At the ωB97M-V/SMD//B3LYP-D4 with no outer waters level, C<sub>3</sub>H<sub>7</sub>NO<sub>2</sub>S dissolved in water (singlet, protonated at amine N and thiol S; ligand, in any protonation state: L-cysteinate) shows an intrinsic atomic orbital (IAO) charge of the most negative donor atom of -0.75 e and an IAO charge on the most positive H of 0.388 e.
At the ωB97M-V/SMD//B3LYP-D4 with no outer waters level, N<sub>2</sub>H<sub>5</sub>⁺ in water (singlet, protonated at amine N; ligand, in any protonation state: hydrazine) shows an intrinsic atomic orbital (IAO) charge of the most negative donor atom of -0.55 e and an IAO charge on the most positive H of 0.402 e.
At the ωB97M-V/SMD//B3LYP-D4 with no outer waters level, aqueous CH3S⁻ (singlet; ligand, in any protonation state: methanethiolate) shows an intrinsic atomic orbital (IAO) charge of the most negative donor atom of -0.85 e.
According to ωB97M-V/SMD//B3LYP-D4 with no outer waters, aqueous SO4²⁻ (singlet; ligand, in any protonation state: sulfate) has an intrinsic atomic orbital (IAO) charge of the most negative donor atom of -1.14 e.